crystal & space group & theory & mean hole mass [mₑ] & density-of-states mass of the electrons [mₑ] & electron mass in the lightest direction [mₑ] & electron mass in the heaviest direction [mₑ] & electrons' distance to the next band at their edge [eV] & density-of-states mass of the holes [mₑ] \\
\hline
zircon-type LuPO4 & I41/amd & a calculation of effective masses (r2SCAN on HSE06's structure, without spin-orbit coupling) & 3.42 & 0.48 & 0.47 & 0.51 & 0.57 & 4.41 \\